First-principles data

r²SCAN on r²SCAN+rVV10 geometries run on unsupported (111) nanosheet comprising 6 cationic layers of orthorhombic Pca21-Hf0.5Zr0.5O2, polar axis c, Hf and Zr in alternate planes, with 1 × (OH⁻ added on the positive face and H⁺ added on the negative face), doped with 2 Gd for Hf and 1 O vacancy per 45 Å² cell, dopants in the outermost cation layer at the polarization's positive face (remark: not checked against measurements; includes a lasting rearrangement of the host; sensitive to the arrangement of H) finished: doping-induced change in the vacuum level difference (positive polar surface minus negative polar surface) = -0.90 eV
r²SCAN+rVV10 run on unsupported (001) nanosheet comprising 6 cationic layers of orthorhombic Pca21-Hf0.5Zr0.5O2, c polar axis, Hf and Zr ordered in alternate planes, 1×2 lateral cell, 2 pairs of OH⁻ (positive face) and H⁺ (negative face), 1 Mg at Hf sites plus 1 O vacancy per 53 Å² cell, dopants in the surface cation layer of the positive face (remark: not checked against measurements; sensitive to the arrangement of H) finished: doping-induced change in the vacuum level difference (positive polar surface minus negative polar surface) = 0.34 eV
r²SCAN on r²SCAN+rVV10 geometries run on unsupported (001) nanosheet comprising 6 cationic layers of orthorhombic Pca21-Hf0.5Zr0.5O2, polar axis c, Hf and Zr in alternate planes, 1×2 cell, with 2 × (OH⁻ added on the positive face and H⁺ added on the negative face), doped with 1 Ta for Hf and 1 N for O per 53 Å² cell, dopants in the outermost cation layer at the polarization's positive face (remark: not checked against measurements; includes a lasting rearrangement of the host; sensitive to the arrangement of H) finished: doping-induced change in the vacuum level difference (positive polar surface minus negative polar surface) = -0.44 eV
r²SCAN on r²SCAN+rVV10 geometries run on a free-standing (001) film of 6 cation layers cut from monoclinic (P21/c) Hf0.5Zr0.5O2, Hf and Zr in alternate planes, 2×1 cell, bare, doped with 2 Sc for Hf and 1 O vacancy per 53 Å² cell, dopants in the middle layers (remark: not checked against measurements; its sign can depend on which middle layer the dopants took) finished: vacuum-level shift on doping at the face where the level was initially higher minus that at the face where it was initially lower = -0.30 eV
PBEsol on r²SCAN+rVV10 geometries run on unsupported 6-cation-layer HfO2 (101) slab cleaved from the tetragonal P42/nmc phase, indexed on a 3.6 × 3.6 × 5.2 Å cell, with 2 H2O taken up on each face, doped with 2 La for Hf and 1 O vacancy per 45 Å² cell, dopants in the second cation layer at the face with the lower vacuum level before doping (remark: not checked against measurements; sensitive to the arrangement of H) finished: vacuum-level shift on doping at the face where the level was initially higher minus that at the face where it was initially lower = 0.19 eV
LDA on r²SCAN+rVV10 geometries run on unsupported 6-cation-layer ZrO2 (101) slab cleaved from the tetragonal P42/nmc phase, indexed on a 3.6 × 3.6 × 5.2 Å cell, with 2 H2O taken up on each face, doped with 2 Al for Zr and 1 O vacancy per 45 Å² cell, dopants in the second cation layer (remark: not checked against measurements; includes a lasting rearrangement of the host; sensitive to the arrangement of H) finished: doping-induced shift of the dopant-side vacuum level relative to the far-side vacuum level = -0.86 eV
r²SCAN+rVV10 run on a free-standing (001) film of 6 cation layers cut from polar orthorhombic (Pca21) Hf0.5Zr0.5O2, polar axis c, Hf and Zr in alternate planes, 1×2 cell, with 2 × (OH⁻ added on the positive face and H⁺ added on the negative face), doped with 1 La for Hf and 1 F for O per 53 Å² cell, dopants in the outermost cation layer at the polarization's negative face (remark: not checked against measurements; sensitive to the arrangement of H) finished: doping-induced change in the vacuum level difference (positive polar surface minus negative polar surface) = 0.02 eV
r²SCAN+rVV10 run on a free-standing (001) film of 6 cation layers cut from polar orthorhombic (Pca21) ZrO2, polar axis c, 1×2 cell, with 2 × (OH⁻ added on the positive face and H⁺ added on the negative face), doped with 1 Hf for Zr per 53 Å² cell, dopants in the outermost cation layer at the polarization's negative face (remark: not checked against measurements; sensitive to the arrangement of H) finished: doping-induced change in the vacuum level difference (positive polar surface minus negative polar surface) = -0.01 eV